When the reaction TaNF* → TaN* + F* on N-terminated ε-TaN(10-11) is calculated with RPBE//rev-vdW-DF2 (remark: this method puts whole depositions too far uphill), the energy of reaction with all species adsorbed separately is 0.31 eV. When the reaction MoO2(NH2)Cl2* → MoO2Cl2* + NH2* on Mo/N-terminated β-Mo2N(001) is calculated with r²SCAN+rVV10//rev-vdW-DF2 (remark: this method puts whole depositions too far uphill), the energy of reaction with all species adsorbed separately is -0.71 eV. When CH$_{3}$C(CH)CH* dissociation into CH$_{3}$CCH* and CH* on W(110) is calculated with rev-vdW-DF2 (remark: not checked against measurements), the energy of reaction with all species adsorbed separately is -1.55 eV. When the etch step (*Ge)SiH3 + H(g) → *Ge• + SiH4(g) (H• breaking the last Si-Ge back bond, from the Si side; once the site has reacted with 2 H2) on Si$_{0.5}$Ge$_{0.5}$(100)-(2×1) with its dimer atoms each bearing one H (starting geometry around one Si atom: Si-H bonds of 1.48, 1.48 and 1.49 Å, Si-Ge bond of 2.39 Å, in a cell of 1.22 nm²) is calculated with r²SCAN+rVV10 (remark: not checked against measurements; its electronic state is in doubt; one random arrangement of the alloy), the ΔE from separated reactants to adsorbed products, prior to desorption is -1.80 eV and the energy of the desorbed gaseous product relative to its adsorbed state is 0.24 eV. We ran HSE06-D3(BJ)//r²SCAN+rVV10 with a ωB97M-V cluster correction on the reaction Cl* + H* → HCl(g) (recombinative desorption) at neighbouring atoms of two dimers in one row (Si-Cl and Si-H) on otherwise H-covered Si(001)-2×1, calculated in a cell of four dimers (A = 1.18 nm² per surface cell) (remark: not checked against measurements) and found that its energy change of reaction up to the adsorbed products is 3.17 eV. When the reaction IrCl(CO)3* + SiH3* → Ir(CO)3* + SiH3Cl* on Si-terminated IrSi(011) (axes b < a < c) is calculated with r²SCAN+rVV10//rev-vdW-DF2 (remark: this method puts whole depositions too far uphill), the energy of reaction with all species adsorbed separately is 0.92 eV. When the reaction [C4H7O2]* + HfCl4 → Cl* + [C4H7O2]HfCl3 at a full inhibitor layer of butanoic acid (bound by nPrCOOH + OH* → C4H7O2* + H2O; 3.4 per nm²), less one molecule per cell, on amorphous SiO2 with 4.1 OH per nm² (1.45 nm² cell) is calculated with optB88-vdW//r²SCAN+rVV10 (remark: not checked against measurements; one patch of a glass that a learned potential made; the separated products may be too high; the slab has a lower form), the energy of the separated products relative to the separated reactants is 0.74 eV. When the reaction Si-O + H2O → Si-OH + H-O of one molecule with one Si-O bond in SiOCN glass (H atomic fraction 11%, model stoichiometry Si$_{40}$O$_{40}$N$_{18}$C$_{10}$H$_{14}$) (averaged over 3 representative bonds) is calculated with r²SCAN+rVV10 (remark: this method missed its lab check on reaction energies; the glass is a bond-switching model; at some sites the attacked bond doesn't fully break), the energy of reaction from the separated gas molecule and glass, negative when energetically favored is 0.92 eV. When the step in which adsorbed MoO$_{2}$(C$_{2}$H$_{5}$)I and adsorbed H react to give adsorbed MoO$_{2}$I and adsorbed C$_{2}$H$_{6}$ on Mo(110) is calculated with r²SCAN+rVV10//rev-vdW-DF2 (remark: this method puts whole depositions too far uphill; a bond is so stretched that an adsorbate may be little more than its pieces), the energy of reaction with all species adsorbed separately is 0.40 eV. We ran r²SCAN+rVV10//rev-vdW-DF2 on decomposition of adsorbed Al(CH3)Cl2 to adsorbed AlCl2 and adsorbed CH3 on the Ru(0001) surface (remark: this method puts whole depositions too far uphill; a bond is so stretched that an adsorbate may be little more than its pieces) and found that its energy of reaction with all species adsorbed separately is 0.00 eV. When the reaction CH3CH2CH2CH* → CH3CH2CH2C* + H* on Si-terminated C54-TiSi2(111) is calculated with r²SCAN+rVV10//rev-vdW-DF2 (remark: not checked against measurements), the energy of reaction with all species adsorbed separately is 0.10 eV. We ran optB88-vdW//rev-vdW-DF2 on Al(N(CH$_{3}$)$_{3}$)(ads) → Al(ads) + N(CH$_{3}$)$_{3}$(ads) on Ir(111) (remark: this method puts whole depositions too far uphill) and found that its energy of reaction with all species adsorbed separately is 0.44 eV. When the reaction [C4H9S]* + ZrCl4 → Cl* + [C4H9S]ZrCl3* at a full inhibitor layer of butanethiol (bound by BuSH → C4H9S* + ½ H2; 5.6 per nm²), less one molecule per cell, on bare TiN(100) surface (A = 1.78 nm² per cell) is calculated with r²SCAN+rVV10 (remark: not checked against measurements; in the adsorbed product the ligand only bridges to the surface; other bonds change too; the reference layer relaxed to a lower form), the reaction energy from the separated reactants to the adsorbed products is -1.15 eV. We ran rev-vdW-DF2 on PF_ads → F_ads + P_ads on NiSi$_{2}$(111), Si-terminated (remark: not checked against measurements) and found that its energy of reaction with all species adsorbed separately is -1.80 eV. When the surface reaction CH$_{3}$CH(O)CH$_{2}$NCH$_{2}$* → CH$_{3}$CH(O)CH$_{2}$NCH* + H* on the Ni-terminated δ-Ni$_{2}$Si(100) surface (axes b < a < c) is calculated with rev-vdW-DF2 (remark: not checked against measurements), the energy of reaction with all species adsorbed separately is 0.06 eV. When scission of surface-bound CNH$_{2}$ into surface-bound NH$_{2}$ and a carbon adatom on the Si termination of Mo$_{3}$Si(110) is calculated with optB88-vdW//rev-vdW-DF2 (remark: not checked against measurements), the energy of reaction with all species adsorbed separately is 0.06 eV. When the reaction HCOOH → CHO2* + H* (by C-H scission) on bare Cu(111) surface (A = 0.88 nm² per cell) is calculated with rev-vdW-DF2//r²SCAN+rVV10 (remark: not checked against measurements), the reaction energy from the separated reactants to the adsorbed products is 0.03 eV. We ran r²SCAN+rVV10 on the etch step *Re + *Br → ReBr(g) (the Re is an adatom, and takes Br from the terrace) on Re(0001) whose terrace holds 1.0 Br atoms per nm² (surface area of 1.05 nm² per cell) (remark: not checked against measurements) and found that its ΔE to the adsorbed final state, prior to desorption is 0.38 eV and its energy of reaction forming the adsorbed product, lowest-energy structure found is -0.05 eV. We ran optB88-vdW//rev-vdW-DF2 on the reaction SiH4* → SiH3* + H* on Ni/Si-terminated NiSi(111) precovered with 1.9 (Cp) per nm² (1.54 nm² cell) (remark: not checked against measurements) and found that its energy of reaction with all species adsorbed separately is -1.24 eV. When the reaction Ni(Cp)* → Ni* + (Cp)* on Al/Ni-terminated NiAl(110) precovered with 2.4 Ni(Cp) per nm² (in-plane cell area 1.64 nm²) is calculated with r²SCAN+rVV10//rev-vdW-DF2 (remark: this method puts whole depositions too far uphill), the energy of reaction with all species adsorbed separately is 0.77 eV. We ran optB88-vdW//r²SCAN+rVV10 on the reaction N-H* + MoCl5 → N-MoCl4* + HCl on amorphous Si$_{2}$N$_{2}$O surface model with NH$_{2}$, OH and NH groups at respective areal densities of 1.7, 3.4 and 3.4 nm⁻² (A = 1.18 nm² per cell) (remark: not checked against measurements; its edge-sharing tetrahedra may be unusually reactive; one patch of a glass that a learned potential made; the slab has a lower form) and found that its energy of the separated products relative to the separated reactants is -0.41 eV. When CH$_{3}$(ads) → CH$_{2}$(ads) + H(ads) on Al-terminated RuAl(100) is calculated with RPBE//rev-vdW-DF2 (remark: not checked against measurements), the energy of reaction with all species adsorbed separately is 0.83 eV. We ran RPBE//r²SCAN+rVV10 on the reaction Ge2H6(g) → GeH3* + GeH3* (dissociative adsorption; GeH3 goes to the Sn atom and GeH3 to the Ge atom) at the two atoms of one dimer (bare Ge and bare Sn) on otherwise hydrogen-terminated Ge(001) 2x1 surface (A = 2.56 nm² per surface cell) (remark: not checked against measurements; other bonds change too; the product isn't quite the equation's) and found that its reaction energy from separated reactants to product is 0.31 eV. We ran rev-vdW-DF2 on the reaction OSiO* → SiO* + O* on Al-terminated γ-TiAl(110) (remark: not checked against measurements) and found that its energy of reaction with all species adsorbed separately is -0.40 eV.